| compound | space group | theory | ρ [g cm⁻³] |
|---|---|---|---|
| LiScCu2Sb2 | P-4m2 | hybrid DFT (HSE06) | 6.07 |